DFT results

We ran r²SCAN on Fr4HfTe4 (I-42m, No. 121) (remark: doubtful) and found that its conduction-band effective mass is 0.99 m₀. We ran HSE06+D3 on BiSeBr (bismuth selenobromide) (P3m1, No. 156) and found that its conduction-band effective mass is 0.32 m₀.